DFT results

Crystal; System; Method; Remark; Result
Cu(111) (clean surface); "reaction C4H4N* + H2O → pyrrole + OH* at a full inhibitor layer of pyrrole (bound by pyrrole → C4H4N* + ½ H2; 4.0 per nm²), lateral cell area 1.48 nm², under 10 Pa of gas"; transition-state theory on r²SCAN+rVV10; "this method missed its lab check on layers' densities and losses; includes a rearrangement of the surface"; "Arrhenius parameter E_a for the rate constant from the adsorbed state at 250 °C 0.21 eV; base-10 logarithm of the Arrhenius A factor for reaction from the adsorbed precursor state in s⁻¹ at 250 °C 13.2; log k (base 10, k in s⁻¹) for the surface reaction from the adsorbed state at 250 °C 11.2"
amorphous HfO₂ surface with an OH density of 6.7 nm⁻²; reaction O-H* + BuCHCH2 → O-(BuCHCH2·H)* (BuCHCH2 = 1-hexene), lateral cell area 1.19 nm², under 10 Pa of gas; transition-state theory on r²SCAN+rVV10; "this method missed its lab check on sticking probabilities; one patch of a glass that a learned potential made"; "Arrhenius parameter E_a for the rate constant from the adsorbed state at 250 °C 1.56 eV; base-10 logarithm of the Arrhenius A factor for reaction from the adsorbed precursor state in s⁻¹ at 250 °C 10.2; log k (base 10, k in s⁻¹) for the surface reaction from the adsorbed state at 250 °C -4.9; lg(r_f / s⁻¹) per site, reverse reaction excluded, T = 250 °C -10.0"
amorphous Al₂O₃ surface with an OH density of 7.2 nm⁻²; "reaction O-[C4H12NSi]* + WCl5 → O-WCl4* + [C4H12NSi]Cl at a full inhibitor layer of bis(dimethylamino)dimethylsilane (bound by SiMe2(NMe2)2 + H* → SiC4H12N* + C2H7N; 1.8 per nm²), lateral cell area 1.11 nm², under 10 Pa of gas"; transition-state theory on HSE06-D3(BJ)//r²SCAN+rVV10; "not checked against measurements; from a constrained structure, not a true saddle; one patch of a glass that a learned potential made; the slab has a lower form; the true top may be higher; with estimated vibrations"; "Arrhenius parameter E_a for the rate constant from the adsorbed state at 400 °C 0.41 eV; log k (base 10, k in s⁻¹) for the surface reaction from the adsorbed state at 400 °C 10.1; log10(k_rev/s⁻¹) at 400 °C 6.8; base-10 logarithm of the reactive sticking coefficient, 400 °C -1.2"
bare Ru(0001); "reaction HfCl4 → HfCl3* + Cl* at a full inhibitor layer of 2,2,6,6-tetramethyl-3,5-heptanedione (enol) (bound by Hthd → C11H19O2* + ½ H2; 1.9 per nm²), less one molecule per cell,, 1.57 nm² cell, gas at 10 Pa"; transition-state theory on r²SCAN+rVV10; "not checked against measurements; with estimated vibrations"; "Arrhenius parameter E_a for the rate constant from the adsorbed state at 250 °C 0.25 eV; base-10 logarithm of the Arrhenius A factor for reaction from the adsorbed precursor state in s⁻¹ at 250 °C 13.1; log k (base 10, k in s⁻¹) for the surface reaction from the adsorbed state at 250 °C 10.7; log10(k_rev/s⁻¹) at 250 °C 11.8; lg(r_f / s⁻¹) per site, reverse reaction excluded, T = 250 °C 4.1"
amorphous SiO₂ surface with an OH density of 4.1 nm⁻²; "reaction O-H* + MoCl5 → O-MoCl4* + HCl at a full inhibitor layer of trimethoxy(phenyl)silane (bound by SiPh(OMe)3 + H* → SiC8H11O2* + CH4O; 2.1 per nm²), less one molecule per cell,, lateral cell area 1.45 nm², under 10 Pa of gas"; transition-state theory on rev-vdW-DF2//r²SCAN+rVV10; "not checked against measurements; one patch of a glass that a learned potential made; the reference layer relaxed to a lower form; the slab has a lower form; with estimated vibrations"; "Arrhenius parameter E_a for the rate constant from the adsorbed state at 400 °C 1.17 eV; log k (base 10, k in s⁻¹) for the surface reaction from the adsorbed state at 400 °C 4.4; log10(k_rev/s⁻¹) at 400 °C 5.4; E_A (Arrhenius) for volatile product desorption at 400 °C 0.21 eV; log10 of the desorption rate constant of the gaseous product in s⁻¹ at 400 °C 12.7; base-10 logarithm of the reactive sticking coefficient, 400 °C -5.8"
native copper oxide modeled as Cu₂O(100) with 5.6 bridging OH nm⁻²; "reaction [C2H5O]* + HfCl4 → Cl* + [C2H5O]HfCl3 at a full inhibitor layer of ethanol (bound by EtOH + OH* → C2H5O* + H2O; 5.6 per nm²), less one molecule per cell,, lateral cell area 1.43 nm², under 10 Pa of gas"; transition-state theory on HSE06-D3(BJ)//r²SCAN+rVV10; "not checked against measurements; from a constrained structure, not a true saddle; with estimated vibrations"; "Arrhenius parameter E_a for the rate constant from the adsorbed state at 250 °C 1.01 eV; log k (base 10, k in s⁻¹) for the surface reaction from the adsorbed state at 250 °C 3.4; base-10 logarithm of the reactive sticking coefficient, 250 °C -3.5"
a-Si₃N₄ slab terminated by NH₂ (4.3 nm⁻²) and NH (4.3 nm⁻²); "reaction N-H* + HfCp(OMe)3 → N-Hf(C5H5)(OMe)2* + MeOH (HfCp(OMe)3 = (cyclopentadienyl)trimethoxohafnium) at a full inhibitor layer of acetic acid (bound by AcOH + NH2* → C2H3O2* + NH3; 4.3 per nm²), lateral cell area 1.16 nm², under 10 Pa of gas"; transition-state theory on optB88-vdW//r²SCAN+rVV10; "not checked against measurements; its edge-sharing tetrahedra may be unusually reactive; one patch of a glass that a learned potential made; the slab has a lower form; with estimated vibrations"; "Arrhenius parameter E_a for the rate constant from the adsorbed state at 250 °C 1.47 eV; log k (base 10, k in s⁻¹) for the surface reaction from the adsorbed state at 250 °C -1.1; log10(k_rev/s⁻¹) at 250 °C 9.9; base-10 logarithm of the reactive sticking coefficient, 250 °C -16.2"
monoclinic ZrO₂(-111), hydroxylated (4.5 bridging OH per nm²); "reaction O-H* + Ru(tmm)(CO)3 → O-Ru(CO)3(tmm·H)* (Ru(tmm)(CO)3 = tricarbonyl(trimethylenemethane)ruthenium) at a full inhibitor layer of (dimethylamino)trimethylsilane (bound by SiMe3(NMe2) + H* → SiC3H9* + C2H7N; 3.0 per nm²), less one molecule per cell,, lateral cell area 1.33 nm², under 10 Pa of gas"; transition-state theory on r²SCAN+rVV10; "not checked against measurements; with estimated vibrations"; "Arrhenius parameter E_a for the rate constant from the adsorbed state at 250 °C 1.30 eV; base-10 logarithm of the Arrhenius A factor for reaction from the adsorbed precursor state in s⁻¹ at 250 °C 13.1; log k (base 10, k in s⁻¹) for the surface reaction from the adsorbed state at 250 °C 0.5; log10(k_rev/s⁻¹) at 250 °C 8.3; lg(r_f / s⁻¹) per site, reverse reaction excluded, T = 250 °C -5.1"
clean (100)-oriented TiN surface; "reaction MoOF4 → MoOF3* + F* at a full inhibitor layer of butanethiol (bound by BuSH → C4H9S* + ½ H2; 5.6 per nm²), lateral cell area 1.78 nm², under 10 Pa of gas"; transition-state theory on r²SCAN+rVV10; "not checked against measurements; from a constrained structure, not a true saddle; its electronic state is in doubt; other bonds change too; the adsorbed precursor is ionized, so this holds only at about one per cell; the inhibitors move aside, over an unknown barrier; the reference layer relaxed to a lower form; the top may be a constrained point on the way into the layer; with estimated vibrations"; "Arrhenius parameter E_a for the rate constant from the adsorbed state at 400 °C 1.29 eV; base-10 logarithm of the Arrhenius A factor for reaction from the adsorbed precursor state in s⁻¹ at 400 °C 12.2; log k (base 10, k in s⁻¹) for the surface reaction from the adsorbed state at 400 °C 2.5"
amorphous TiO₂ surface with an OH density of 4.1 nm⁻²; reaction O-H* + MoF6 → O-MoF5* + HF (with that O pulled off the surface in the product's settled form), lateral cell area 1.46 nm², under 10 Pa of gas; transition-state theory on r²SCAN+rVV10; "this method missed its lab check on sticking probabilities; a higher saddle may lie on the way; an unconfirmed saddle; one patch of a glass that a learned potential made; with estimated vibrations"; "Arrhenius parameter E_a for the rate constant from the adsorbed state at 250 °C 0.59 eV; base-10 logarithm of the Arrhenius A factor for reaction from the adsorbed precursor state in s⁻¹ at 250 °C 14.1; log k (base 10, k in s⁻¹) for the surface reaction from the adsorbed state at 250 °C 8.4; log10(k_rev/s⁻¹) at 250 °C 11.9; base-10 logarithm of the reactive sticking coefficient, 250 °C -1.1"
Mo(110)-(2×1)-O (0.5 ML, threefold hollow sites); reaction Ru(dmbd)(CO)3 → Ru(dmbd)(CO)2* + CO* (Ru(dmbd)(CO)3 = tricarbonyl(2,3-dimethylbutadiene)ruthenium), lateral cell area 1.12 nm², under 10 Pa of gas; transition-state theory on r²SCAN+rVV10; "this method missed its lab check on sticking probabilities; includes a rearrangement of the surface"; "Arrhenius parameter E_a for the rate constant from the adsorbed state at 250 °C 0.25 eV; base-10 logarithm of the Arrhenius A factor for reaction from the adsorbed precursor state in s⁻¹ at 250 °C 13.2; log k (base 10, k in s⁻¹) for the surface reaction from the adsorbed state at 250 °C 10.9; lg(r_f / s⁻¹) per site, reverse reaction excluded, T = 250 °C 4.1"
W(110) (clean surface); "reaction Ru(C6H6)(chd) → C12H13Ru* + H* (by C-H scission; Ru(C6H6)(chd) = (benzene)(1,3-cyclohexadiene)ruthenium), lateral cell area 1.13 nm², under 10 Pa of gas"; transition-state theory on r²SCAN+rVV10; "this method missed its lab check on sticking probabilities; crowded by its periodic images; the adsorbed molecule has a nearly broken bond"; "Arrhenius parameter E_a for the rate constant from the adsorbed state at 250 °C 1.06 eV; base-10 logarithm of the Arrhenius A factor for reaction from the adsorbed precursor state in s⁻¹ at 250 °C 13.0; log k (base 10, k in s⁻¹) for the surface reaction from the adsorbed state at 250 °C 2.8"
amorphous Ta₂O₅ surface with an OH density of 4.7 nm⁻²; reaction O-H* + MoO2Cl2 → O-MoO2Cl* + HCl, lateral cell area 1.27 nm², under 10 Pa of gas; transition-state theory on ωB97M-V//r²SCAN+rVV10; "r2SCAN+rVV10 missed its lab check on sticking probabilities; a higher saddle may lie on the way; a lower path may exist; a proton moves first, over the path's highest saddle; includes a surface proton's move; one patch of a glass that a learned potential made; other bonds change too; the slab has a lower form; with estimated vibrations"; "Arrhenius parameter E_a for the rate constant from the adsorbed state at 250 °C 0.42 eV; log k (base 10, k in s⁻¹) for the surface reaction from the adsorbed state at 250 °C 8.8"
clean C54-TiSi₂(001) surface; "reaction Ru(tmm)(CO)3 → Ru(tmm)(CO)2* + CO* (Ru(tmm)(CO)3 = tricarbonyl(trimethylenemethane)ruthenium) at a full inhibitor layer of aniline (bound by aniline → C6H6N* + H*; 4.5 per nm²), less one molecule per cell,, lateral cell area 1.57 nm², under 10 Pa of gas"; transition-state theory on rev-vdW-DF2//r²SCAN+rVV10; "not checked against measurements; a spectator ligand has slipped on or left its metal; from a constrained structure, not a true saddle; other bonds change too; the inhibitors move aside, over an unknown barrier; the slab has a lower form; the top may be a constrained point on the way into the layer; with estimated vibrations"; "Arrhenius parameter E_a for the rate constant from the adsorbed state at 250 °C 1.33 eV; log k (base 10, k in s⁻¹) for the surface reaction from the adsorbed state at 250 °C -1.4; log10(k_rev/s⁻¹) at 250 °C 10.2; lg(r_f / s⁻¹) per site, reverse reaction excluded, T = 250 °C -10.4"
amorphous Si2N2O with 1.7 NH2, 3.4 OH and 3.4 NH per nm²; reaction Ge2H6 → Ge2H5* + H* (with the H going to the surface's N or O, opening one of the surface's Si-N bonds), 1.18 nm² cell, gas at 10 Pa; transition-state theory on rev-vdW-DF2//r²SCAN+rVV10; "this method missed its lab check on sticking probabilities; an unconfirmed saddle; its edge-sharing tetrahedra may be unusually reactive; one patch of a glass that a learned potential made; the saddle may be that of another motion; the slab has a lower form; with estimated vibrations"; "Arrhenius parameter E_a for the rate constant from the adsorbed state at 250 °C 1.46 eV; log k (base 10, k in s⁻¹) for the surface reaction from the adsorbed state at 250 °C -2.9; log10(k_rev/s⁻¹) at 250 °C 2.6; lg(r_f / s⁻¹) per site, reverse reaction excluded, T = 250 °C -11.7"